Relaxed structures from a DFT study of Ga on Hf's site next to La on Zr's site in HfZrO4 (Pc); polar orthorhombic phase, Hf and Zr in alternate (001) planes

They can include metastable forms, forms that only their symmetry keeps from distorting, and reference structures, such as a clean host or a free molecule. Many lattices were held, and may come from another functional. Learned potentials proposed many of the starting structures, and made any amorphous part.

A supercell with the defect (1 Ga, 23 Hf, 1 La, 96 O and 23 Zr atoms, charge -2), relaxed in r2SCAN:
144
Lattice="-5.2731 -10.1022 5.0861 -5.25 5.0511 -10.1482 5.2808 -5.0511 -10.1641" pbc="T T T"
Zr -0.09 -1.171 -17.803
O -1.387 -4.851 -16.487
O -1.37 0.201 -16.523
O -0.696 -2.184 -15.944
Hf -2.423 -1.153 -15.252
Hf -2.422 -6.215 -15.236
Hf 0.205 -3.867 -15.246
O -3.691 -5.095 -14.022
O -3.807 -0.174 -13.969
O -1.179 0.203 -13.959
O -1.118 -4.84 -13.946
O -4.347 -8.168 -13.768
O -1.902 -7.224 -13.451
O 0.715 -2.851 -13.457
O -4.549 -2.85 -13.417
O -1.914 -2.132 -13.439
Zr -2.771 -8.992 -12.744
La -5.258 -6.401 -12.669
Zr -0.136 -6.242 -12.698
Zr 2.495 -3.864 -12.702
Zr -2.731 -3.814 -12.666
Zr -0.127 -1.179 -12.686
Zr -2.788 1.197 -12.677
O 3.765 -4.951 -11.493
O -4.016 -10.274 -11.358
O -1.383 -9.938 -11.391
O 1.201 -5.248 -11.406
O -1.372 -4.858 -11.405
O -4.035 -0.147 -11.402
O -1.397 0.207 -11.404
O -3.914 -5.102 -11.309
O -3.452 -7.806 -11.029
O -0.747 -7.273 -10.884
O -3.368 -2.764 -10.88
O 1.867 -2.848 -10.918
O -5.967 -2.178 -10.876
O -0.732 -2.205 -10.902
O -3.373 2.228 -10.865
O -6.057 -7.299 -10.601
Hf 0.182 -8.947 -10.155
Hf -2.449 -6.209 -10.166
Hf 2.817 -6.23 -10.172
Hf 0.176 -3.884 -10.168
Hf -2.419 -11.284 -10.135
Hf -5.056 -8.945 -10.093
Hf -5.09 -3.856 -10.123
Hf -2.44 -1.151 -10.15
Hf -5.093 1.176 -10.131
O 4.128 -4.881 -8.992
O -3.788 -10.282 -8.855
O -1.15 -9.946 -8.869
O 1.437 -5.25 -8.902
O -1.202 -4.88 -8.89
O -3.82 -0.204 -8.884
O -6.46 0.19 -8.877
O -1.177 0.168 -8.886
O -3.821 -5.254 -8.842
O -6.441 -4.864 -8.843
O -1.906 -12.291 -8.358
O 0.711 -7.913 -8.378
O -1.926 -7.251 -8.378
O 3.348 -7.206 -8.354
O -7.137 -2.193 -8.407
O -1.931 -2.18 -8.356
O -4.534 -7.942 -8.308
O -4.544 -2.879 -8.322
O 0.653 -2.92 -8.347
O -4.584 2.098 -8.293
O -7.241 -7.177 -8.216
Zr -0.088 -11.347 -7.555
Zr -2.738 -8.931 -7.576
Zr 2.484 -8.896 -7.617
Zr -5.414 -6.239 -7.597
Zr -0.15 -6.242 -7.619
Zr -2.774 -3.869 -7.599
Zr 2.469 -3.894 -7.636
Zr -8.062 -3.82 -7.578
Zr -5.408 -1.178 -7.612
Zr -0.136 -1.202 -7.616
Zr -2.771 1.178 -7.61
O -4.044 -10.284 -6.312
O 1.197 -10.195 -6.344
O -1.402 -9.981 -6.342
O -4.045 -5.242 -6.305
O 1.214 -5.237 -6.336
O -1.409 -4.877 -6.327
O -6.691 -4.844 -6.298
O -4.027 -0.199 -6.321
O -1.4 0.17 -6.341
O -9.395 -5.093 -6.199
O -8.611 -2.619 -6.053
O -0.748 -12.395 -5.812
O -3.335 -7.914 -5.774
O 1.905 -7.845 -5.827
O -0.743 -7.265 -5.829
O -5.963 -7.241 -5.766
O -3.339 -2.868 -5.777
O 1.895 -2.847 -5.81
O -5.95 -2.186 -5.792
O -0.731 -2.209 -5.805
O -3.337 2.198 -5.797
Ga 0.055 -13.975 -5.115
Hf -2.457 -11.301 -5.078
Hf -5.082 -8.925 -5.056
Hf 0.174 -8.909 -5.056
Hf -7.722 -6.225 -5.06
Hf -2.454 -6.226 -5.057
Hf -5.083 -3.873 -5.068
Hf 0.186 -3.865 -5.074
Hf -2.442 -1.174 -5.069
O -1.276 -9.841 -3.867
O -3.852 -10.332 -3.796
O -3.824 -5.239 -3.796
O -6.444 -4.878 -3.791
O -1.193 -4.863 -3.812
O -3.81 -0.182 -3.805
O -1.18 0.182 -3.833
O -8.985 -5.517 -3.643
O -2.039 -12.36 -3.346
O -4.527 -7.947 -3.27
O -7.124 -7.302 -3.295
O -1.928 -7.203 -3.256
O -4.556 -2.881 -3.273
O 0.685 -2.868 -3.271
O -1.922 -2.174 -3.273
Zr -2.746 -8.952 -2.544
Zr -5.399 -6.266 -2.527
Zr -0.147 -6.225 -2.528
Zr -2.778 -3.858 -2.532
Zr -0.149 -1.145 -2.495
O -4.037 -10.305 -1.237
O -1.441 -9.877 -1.171
O -4.046 -5.243 -1.247
O -1.419 -4.859 -1.249
O -3.366 -7.892 -0.746
O -6.002 -7.277 -0.743
O -3.375 -2.859 -0.729
O -0.738 -2.22 -0.716
Hf -5.083 -8.938 -0.018
Hf -2.464 -6.233 -0.005
Hf -2.471 -11.265 0.055
O -3.852 -10.297 1.33
O -3.811 -5.232 1.277
O -4.562 -7.911 1.708
